Simulation summary

r2SCAN predicts that copper hopping between interstitial positions in orthorhombic Si2N2O (charge state +1) has a barrier to migration in the [0 0 1] direction of 0.24 eV.

HSE06 on a learned potential's paths gives sulfur vacancy migration in tolovkite (IrSbS) (ion charge: -2, path: the easiest) a barrier height for migration of 3.47 eV.

RPA+ on HSE06's orbitals predicts that platinum hopping between interstitial positions in wurtzite ZnO (charge state 0) (remark: this method missed its lab check) has an E_mig (within the (0 0 1) plane) of 1.32 eV.

HSE06 on a learned potential's paths predicts that lanthanum vacancy migration in LaInO3 (space group P63cm, #185) (ion charge: 3, path: the easiest) has a barrier height for migration of 2.60 eV.

HSE06 on a learned potential's paths predicts that Ge migration by the interstitial mechanism in half-Heusler TiPtGe (space group F-43m) (path: the easiest) has a barrier height for migration of 1.20 eV.

r2SCAN gives vacancy-assisted diffusion of substitutional sulfur on oxygen sites in rutile TiO2 (charge state +2) an E_mig within the (0 0 1) plane of 1.60 eV, a highest TS energy among impurity hops of 0.26 eV and an upper-bound migration barrier for 3D percolation of 1.71 eV.

r2SCAN gives tantalum hopping between interstitial positions in hexagonal BN (charge state +2, unpaired electrons: 3) an E_mig within the (0 0 1) plane of 1.61 eV.

r2SCAN gives nitrogen hopping between interstitial positions in rutile GeO2 (charge state -1) (remark: this method missed its lab check) a barrier to long-range migration in 3D of 2.11 eV.

r2SCAN+rVV10 on a learned potential's paths gives selenium vacancy migration in zinc-blende HgSe (path: the easiest) a barrier height for migration of 0.72 eV.

r2SCAN predicts that hydrogen hopping between interstitial positions in θ-Al2O3 (charge state -1) has a barrier to migration in the [0 1 0] direction of 1.33 eV, an upper-bound migration barrier for 2D percolation within the (0 0 1) plane of 1.72 eV and an upper-bound migration barrier for 3D percolation of 2.19 eV.

HSE06 gives platinum hopping between interstitial positions in bixbyite Sc2O3 (charge state 0) an E_mig for 3D diffusion of 1.13 eV.

HSE06 predicts that vacancy-assisted diffusion of substitutional sulfur on silicon sites in 3C-SiC (charge state +1, unpaired electrons: 1) has an E_mig for 3D diffusion of 6.13 eV and a highest TS energy among impurity hops of 1.81 eV.